compound, space group, case, theory, remark, top zone-centre optical mode [cm⁻¹]
Al1 Mg4, "Immm, orthorhombic", -, r2SCAN, without LO-TO splitting, 258
Pd2 Zn3, "R3̄m, rhombohedral", -, PET-MAD-S 1.6 (machine-learned potential), without LO-TO splitting, 203
TiSi2-type RuAl₂, -, uniaxial [010] strain of -0.75%, LDA, without LO-TO splitting, 474
Mg3Sc4Ru, P4/mmm, -, SevenNet-0 (machine-learned potential), doubtful: it relaxed to a cell whose proportions differ from the given one's by over 8%; without LO-TO splitting, 227
Cl1 Li1 Na2 O1, "P4/mmm, tetragonal", -, PET-MAD-S 1.6 (machine-learned potential), without LO-TO splitting, 701
Ge1 O4 Pt1, "Cmmm, orthorhombic", -, PBEsol, without LO-TO splitting, 799
ordered Zr₀.₅Ti₀.₅SeTe, "P3m1, trigonal", uniaxial [112̄0] strain of -0.5%, rVV10, without LO-TO splitting, 263
Ba3 Mg1 O1, "Pm3̄m, cubic", -2% biaxial strain parallel to (001), PBEsol, without LO-TO splitting, 147
Al3 Pd2 Pt1, "P4/mmm, tetragonal", -, PBEsol, without LO-TO splitting, 327
InAl3As4, Pmm2, -, PBEsol, without LO-TO splitting, 369
Cd5S3Se2, I-4m2, "+2% uniaxial strain along [001], other dimensions held", r2SCAN, without LO-TO splitting, 277
BaRhAg2, R-3m, -, MACE-MPA-0 (machine-learned potential), without LO-TO splitting, 170
Co4 Mg1 Y1, "F4̄3m, cubic", -, r2SCAN, without LO-TO splitting, 275
Cu2 Ni1, "P3̄m1, trigonal", uniaxial [112̄0] strain of +2.25%, PBEsol, without LO-TO splitting, 266
NbW4Mo, C2/m, -3% uniaxial strain along [010], MACE-MPA-0 (machine-learned potential), without LO-TO splitting, 264
Au1 Ba2 Cu1 O4, "P4/mmm, tetragonal", -, r2SCAN, without LO-TO splitting, 585